Calculated properties

Q: What does r2SCAN give for a (120) slab of Y₁₅CrO₃₂ in Cm?
A: The surface energy is 0.99 J/m².

Task: estimate the r2SCAN result for a (010) slab of Cd₇Ag₁₆CaSi₈S₃₂ in Cm.
Answer: surface energy 0.54 J/m²

Task: estimate the r2SCAN result for a (103) slab of GaCd₂CuTe₄ in I-4.
Answer: surface energy 0.40 J/m²

Task: estimate the r2SCAN result for a (112) slab of Ni₅GeP in P4/mmm (no spin).
Answer: surface energy 1.64 J/m²